Q: What does r²SCAN+rVV10 on rescaled r²SCAN geometries give for the C interstitial (C_i) in molybdenum mononitride (space group #62) (C takes a site of N and pushes that atom out, under 1 bar each of CH4 and H2, if no compound forms) (remark: not checked against measurements; the defect's cell may have distorted, which slightly raises its energy)?
A: The log10 of the carbon solubility (atoms per host atom) at 100 °C is -51.6, the log10 of the carbon solubility (atoms per host atom) at 400 °C is -26.2 and the log10 of the carbon solubility (atoms per host atom) at 800 °C is -14.1.

Q: What does r²SCAN give for the C interstitial (C_i) in Ta4N3 (tantalum nitride) (space group #139) (under 1 bar each of CH4 and H2, if no compound forms) (remark: not checked against measurements)?
A: The log10 of the carbon solubility (atoms per host atom) at 100 °C is -3.2.